First-principles data

Compound	Case	Theory	Remark	Infrared intensity (per cell, field normal to the surface) [km/mol]
OH-terminated amorphous SiO2 (4.1 OH nm⁻²)	band of the N-C stretch of CH3 bonded to N (mixed with the N-C stretch of CH2 bonded to C and N; skeletal bend at Hf bonded to three N and O; the highest in wavenumber of 3 such; one mode per cell) at the reacting site after the step O-H* + Hf(NEtMe)4 → O-Hf(NEtMe)3* + HNEtMe, in-plane cell area of 1.5 nm²	rev-vdW-DF2	not checked against measurements; one small patch, and a learned potential made the glass; the product may have lower forms	16